Simulation summary

HSE06 gives K2PtTeSe [C2/m] a mean distance from Te to its 2 nearest neighbours of 2.628 Å and a mean distance from Se to its 2 nearest neighbours of 2.500 Å.

PBEsol gives ordered PdSnTe$_{2.5}$Se$_{1.5}$ [P1] a mean distance from Te to its 2 nearest neighbours of 2.706 Å.